LAK on r2SCAN geometries predicts that an O atom (bonded to 2 In and 1 Ga; 3.49 Å from the defect) at interstitial H (charge -1; as H on metal; nearest metals Zn at 1.7 Å, Zn at 1.8 Å, Ga at 3.3 Å, In at 3.5 Å and In at 3.6 Å) in a-InGaZnO4 at a low density of 5.24 g/cm³ (remark: such values missed their lab check; a learned potential made the glass; usually not the lowest form at this charge; includes a lasting rearrangement of the glass) has a quadrupole coupling C_Q of ¹⁷O of 4.78 MHz. LAK on r2SCAN geometries gives an O atom (bonded to 2 In and 1 Ga; 3.80 Å from the defect) at an O vacancy holding one H (charge -1; as H on metal; the missing O was bonded to 2 In and 1 Zn; nearest metals Ga at 1.1 Å, Zn at 1.8 Å, Zn at 2.0 Å, In at 3.3 Å and Zn at 3.4 Å) in a-InGaZnO (In:Ga:Zn = 3:1:1) (remark: such values missed their lab check; a learned potential made the glass; it may ionize in a larger cell; metals trap two of the electrons, and in HSE06 such forms are almost never as stable as charge +1) a quadrupole coupling C_Q of ¹⁷O of 2.73 MHz. DFT (r2SCAN) gives an O atom (bonded to 2 In and 2 Zn; 3.58 Å from the defect) at an O vacancy holding two H (charge +2; as one H on metal and a hydroxyl; the missing O was bonded to 2 In, 1 Ga and 1 Zn; nearest metals In at 2.0 Å, In at 2.2 Å, Ga at 2.2 Å, Zn at 2.9 Å and Ga at 3.4 Å) in a-InGaZnO (In:Ga:Zn = 3:1:2) (remark: such values missed their lab check; a learned potential made the glass) a quadrupole coupling C_Q of ¹⁷O of 2.76 MHz and a field-gradient asymmetry η of 0.47.